amorphous indium gallium zinc oxide with an atomic ratio of In:Ga:Zn = 1:1:4, O atom (bonded to 1 Ga and 3 Zn; 3.00 Å from the defect) at an O vacancy (charge 0; the missing O was bonded to 3 Zn; nearest metals Zn at 1.6 Å, Zn at 1.7 Å, Zn at 2.1 Å, Zn at 3.0 Å and Zn at 3.0 Å) by r2SCAN (remark: not checked against measurements; a learned potential made the glass; with the core hole its sign may differ) → initial-state O 1s binding-energy shift (relative to its element's mean in the defect-free film) -0.03 eV, initial-state O 1s binding-energy shift (relative to the same atom without the defect) 0.06 eV
an adlayer of OH on Al-terminated NiAl(100), 1.0 nm² cell by rev-vdW-DF2 (remark: the surface itself rearranges; at best metastable in rev-vdW-DF2) → work function (18.1 per nm²) 3.61 eV, mean Bader charge per adsorbate (18.1 per nm²) -0.87 e
8-formula-unit perovskite CaTiO$_{3}$ supercell with 1 K for Ca and 1 Ta for Ti, one SQS realization, zero-stress geometry, s.g. P1, a ≤ b ≤ c in pseudocubic notation by PBEsol (remark: not checked against measurements; the perovskite cell's tilts and polarity may come from its cation order; includes local shifts around the defects) → mean polar displacement of Ti along a 0.020 Å, mean polar displacement of Ti along b 0.042 Å, mean polar displacement of Ti along c 0.073 Å
intermediate in the aqueous cleavage of the Si-Si bond of Si(SiH3)(OH)2-SiH3 (a cluster model of silicon) by HF2⁻, no further explicit waters, etchant at 1 mol/L, associative path; at this point: adduct by B3LYP-D4/C-PCM → Si-Si distance (bond to the leaving group) 2.359 Å, Si-F distance (new bond) 1.798 Å, angle between the new bond and the bond to the leaving group 86 degrees
N on Ge's site with added H near the interface of pseudomorphic Si0.5Ge0.5 on Si(001), 3.1 Å from interface 1 on the Si$_{0.5}$Ge$_{0.5}$ side by HSE06 (remark: one site in one model; the passivant doesn't stay bonded at the defect) → net spin moment (charge state 0) 0.00 μB
pristine Mo(110), band of the Mo-N stretch of N bonded to two C and two Mo (mixed with the skeletal bend at N bonded to two C and two Mo; one mode per cell) at the reacting site after the step NMe2* → MeN=CH2* + H* (earlier: NMe2 is adsorbed alone), 1.1 nm² per periodic cell by r²SCAN+rVV10 (remark: the product may have lower forms) → mean length of the stretching bonds 2.118 Å, Cartesian force constant between the bond's two atoms (along the bond) 9.7 eV/Å², share of the named motion in the band 48 %
amorphous In-Ga-Zn oxide (In:Ga:Zn = 4:1:1), O atom (bonded to 1 In and 3 Ga at 1.85 to 2.54 Å), defect-free, quenched sample 7 by HSE06 on r²SCAN geometries (remark: such values missed their lab check; a learned potential made the glass; the sign means little, as η is near 1) → quadrupole coupling C_Q of ¹⁷O 3.33 MHz
a-SiO$_{2}$ surface, OH coverage 4.1 nm⁻², reaction O-H* + O-Fe(C5H5)* → (O)2Fe* + CpH (later ligand exchange; following O-H* + FeCp2 → O-Fe(C5H5)* + CpH; the grafted Fe is bonded to one O and one OH of the surface), in-plane supercell area 1.45 nm² by ωB97M-V//r²SCAN+rVV10 (remark: not checked against measurements; its electronic state is in doubt; may be largely strain; one patch of a glass that a learned potential made; the path was followed in a higher electronic state) → reaction energy (to the adsorbed products, before desorption) -0.32 eV
H-transfer step from adsorbed Ir(CH$_{2}$CHCH$_{2}$)$_{3}$ to the Ir(111) surface, Ir(CH$_{2}$CHCH$_{2}$)$_{3}$* → Ir(CH$_{2}$CHCH$_{2}$)$_{2}$(CH$_{2}$CHCH)* + H* by harmonic transition-state theory on rev-vdW-DF2 (remark: this method missed its lab check on barriers) → log10 of the forward rate constant in s⁻¹ (200 °C) 10.6, log10 of the forward rate constant in s⁻¹ (300 °C) 10.9, log10 of the forward rate constant in s⁻¹ (400 °C) 11.1, log10 of the backward rate constant in s⁻¹ (300 °C, per site at unit coverages) -12.5
amorphous indium gallium zinc oxide with an atomic ratio of In:Ga:Zn = 2:3:1, O atom (bonded to 1 In, 2 Ga and 1 Zn at 1.94 to 2.30 Å), defect-free, melt-quenched sample 6 by HSE06 on r²SCAN geometries (remark: such values missed their lab check; a learned potential made the glass) → quadrupole coupling C_Q of ¹⁷O 2.66 MHz
InGaZnO$_{4}$ [No. 10], N substitutional on O neighboring antisite Zn on the Ga sublattice (NO–ZnGa), cation-ordered structure, O site coordinated by 1 Ga + 3 In, average distance 2.15 Å, total magnetic moment 1 μB for q = +3 and 2 μB for q = +2, metastable configuration for q = +2 by HSE06 (remark: it has rearranged away from the named sites; an unsure charge correction; from an extrapolated curve; such values missed their lab check) → relaxation energy (charge +2, from the geometry of charge +3) 0.93 eV, Huang Rhys factor (charge +2, from the geometry of charge +3) 41
fluorinated bixbyite In2O3(111), with 3.4 F per nm², reaction In(NH2)2* + F* + NH3(g) → In(NH2)3* + HF(g) at a top In atom (originally bonded to 3 O and 3 F), 1.78 nm² cell by r²SCAN+rVV10 (remark: not checked against measurements) → reaction energy of the ligand's uptake 0.92 eV